compound  space group  case  theory  remark  result
InGaPAs  Cm  -  r²SCAN  -  calculated band gap 0.5 eV
trigonal Mo4 Ti5  P-3m1  +2.4% biaxial (10-10) strain at constant perpendicular cell length  GGA-PBEsol  -  electronic density of states near the Fermi level (within about 0.2 eV) 1.254 states/eV per atom; total energy per atom referenced to zero strain 19.59 meV atom⁻¹; mean in-plane stress σ∥ (positive = tensile) 7.971 GPa
cubic Kr (krypton)  Fm-3m  under 6 GPa  BEEF-vdW  -  50th-percentile optical transition energy 12.88 eV
Ti2NbCu6Al3  P4/mmm  -1% biaxial strain in the (001) plane  HSE06  -  electronic density of states near the Fermi level (within about 0.4 eV) 0.383 states/eV per atom; DOS spin polarization near EF 1.82 %; max. atomic spin moment ms 0.854 μ_B; total energy per atom referenced to zero strain 0.857 meV atom⁻¹; mean in-plane stress σ∥ (positive = tensile) -1.188 GPa
hexagonal ZnCN2 (zinc cyanamide)  P6_3/mmc  -  GGA-PBEsol  doubtful  direction-averaged hole mass mh (harmonic mean) 1.091 m₀
monoclinic Co3 Mn2 Ni3 Pt4  P2/m  +4.5% biaxial (001) strain at constant perpendicular cell length  MACE-MPA-0 (machine-learned potential)  -  total energy per atom referenced to zero strain 61.83 meV atom⁻¹; mean in-plane stress σ∥ (positive = tensile) 14.87 GPa
hexagonal Ge2 Ru1 Sn3 Y3  P-62m  under uniaxial strain of +1.5% in the [1-100] direction, other dimensions fixed  SG4  -  electronic density of states near the Fermi level (within about 0.2 eV) 0.554 states/eV per atom
tetragonal Nb5 Se4  I4/m  -  GGA-PBEsol  -  E_f -0.8 eV atom⁻¹